formula	symmetry	case	theory	remark	result
4H-CSi	-	Be-F pair (Be_Si–Fᵢ), 4H polytype, charge -1, on the Si site with 4 C at 1.89 to 1.90 Å, atom: Be with 1 F at 1.54 Å and 3 C at 1.80 to 1.87 Å, part of the defect	HSE06 ΔSCF on r2SCAN geometries	such values missed their lab check, which had only other elements	core-level Be 1s binding-energy shift (relative to Be on Si's site at charge -2) 1.06 eV
C	Fd3̄m, No. 227	Be-S pair (Be_C–S_C), charge 0, atom: Be with 3 C at 1.61 Å and 1 S at 1.76 Å, part of the defect	r2SCAN ΔSCF	such values missed their lab check, which had only other elements; one k-point can split like atoms by about 0.3 eV	core-level Be 1s binding-energy shift (relative to Be on C's site at charge -2) 3.19 eV
wurtzite AlN	-	Be-Ge pair (Be_Al–Ge_Al), charge 0, atom: Be with 4 N at 1.80 to 1.92 Å, part of the defect	r2SCAN ΔSCF	such values missed their lab check, which had only other elements	core-level Be 1s binding-energy shift (relative to Be on Al's site at charge -1) 0.57 eV